DFT results

Al3Ni2Rh in P-3m1 by WC → computed bandgap energy 0.00 eV